DFT-r2SCAN predicts that NaSbV4O12 [P-1] (+3% biaxial strain in the (001) plane, other dimensions held) (remark: doubtful) has a hole mass (harmonic mean over directions) of 5.377 m_e.
DFT-r2SCAN gives RbNaCu4Cl4I2 [Pm] (remark: doubtful) a hole mass (harmonic mean over directions) of 2.697 m_e.
r²SCAN+D3(BJ) gives C6H10Br2N2Pt [P2_1/c] a hole mass (harmonic mean over directions) of 4.495 m_e.
DFT-r2SCAN gives Ta2MoO8 [Cmm2] (at 15 GPa) a hole mass (harmonic mean over directions) of 2.251 m_e.
SCAN gives β-tetrathiafulvalene (C6H4S4) (at 3 GPa) a hole mass (harmonic mean over directions) of 1.848 m_e.
DFT-HSE06 gives silver tetracyanoborate (AgBC4N4) [P-43m] (at 3 GPa) (remark: doubtful) a hole mass (harmonic mean over directions) of 4.046 m_e.
DFT-PBEsol gives SiGe9 [I-4m2] (remark: doubtful: the gap is so narrow that the bands may be inverted) a hole mass (harmonic mean over directions) of 0.040 m_e.
DFT-HSE06 predicts that K2BaCd2S4 [C2/m] (remark: doubtful) has a hole mass (harmonic mean over directions) of 1.133 m_e.